DFT results

PBEsol run on La2YScO6 [Pm], Ba substituting for La (site 2 of 2), 1 in 8 finished: cell parameter a = 5.950 Å, b-axis length = 3.896 Å, unit cell dimension c = 6.312 Å, mean distance between the dopant and its 7 nearest neighbours = 2.650 Å, ΔV/V (per-atom volumes) = 1.199 %
r2SCAN+rVV10 run on W₃TaS₆Se₂ [Pmm2], Br_Se center, 1 in 4 finished: DOS within ~0.4 eV of EF = 0.154 states/eV per atom
r²SCAN run on GaRh₂V [I4/mmm], neutral Ga_V center, 32-atom cell finished: mean radial shift ⟨Δr⟩ of the defect's first neighbours (negative if inward) = 0.018 Å, max. displacement of host atoms = 0.051 Å
r2SCAN+rVV10 run on V₃MoSe₈ [Pm], neutral v_V center (site 1 of 3), 24-atom cell finished: mean radial shift ⟨Δr⟩ of the defect's first neighbours (negative if inward) = 0.058 Å, max. displacement of host atoms = 0.559 Å
r²SCAN run on Zn₂Pt₃, (0001) thin film, about 11 Å thick ({111} on the underlying cubic axes) finished: work function Φ = 5.1 eV
HSEsol run on AlCu₂Co₂(101̄1) surface [R3̄m], 4.4 Å film finished: magnetic moment = 0.8 μ_B/atom
r²SCAN run on YLa₅Sb₆(010) surface [C2/m], 20.4 Å film finished: DOS within ~0.2 eV of EF = 0.169 states/eV per atom
SCAN+rVV10 run on SnCa₃Se₄(110) surface [P4/mmm], 5.9 Å film finished: electron affinity = 2.5 eV